DFT results

1. nickel iridium telluride Ni2IrTe6 [#12]: r2SCAN+rVV10 elastic constant (C44) 21.5 GPa, elastic constant (C55) 23.1 GPa, elastic constant (C66) 43.5 GPa, elastic constant (C15) 16.1 GPa, elastic constant (C25) -9.3 GPa, elastic constant (C35) 5.4 GPa
2. C7H11N3O2S [P-1]: HSE06 calculated least direct gap 3.28 eV, calculated band gap with spin-orbit coupling 3.24 eV